Computed values

rSCAN run on lead(II) oxide, 2D slab finished: VBM depth below vacuum = 5.02 eV
DFT (LDA) run on bismuth selenide, 2D slab finished: VBM depth below vacuum = 6.09 eV
DFT (PBEsol) run on MoSSe, 2D slab, under an in-plane biaxial strain of +1% finished: VBM depth below vacuum = 5.66 eV
DFT (PBEsol) run on GeInSbTe4, sheet, on the lattice of GeBiSbTe4 (remark: doubtful) finished: VBM depth below vacuum = 5.24 eV
DFT (PBE) run on ordered PbS₀.₅Se₀.₅, 2D slab, under an in-plane biaxial strain of +1% (remark: doubtful) finished: VBM depth below vacuum = 4.53 eV
DFT (PBEsol) run on PbTiCl₃I₃, 2D slab finished: VBM depth below vacuum = 6.38 eV
PBE+D3 run on InGaS2, sheet (remark: doubtful) finished: VBM depth below vacuum = 6.23 eV
HSE06@PBE run on SnSSe, 2D slab (remark: doubtful) finished: VBM depth below vacuum = 6.77 eV
DFT (PBE) run on HfSSe, 2D slab finished: VBM depth below vacuum = 5.81 eV
PBE0@PBE run on Pb₃SO₆, 2D slab finished: VBM depth below vacuum = 7.07 eV
hybrid DFT (HSE06) run on ScGeBiSe4, sheet (remark: doubtful) finished: VBM depth below vacuum = 6.64 eV
PBE+rVV10L run on SnZrTiS6, sheet finished: VBM depth below vacuum = 6.41 eV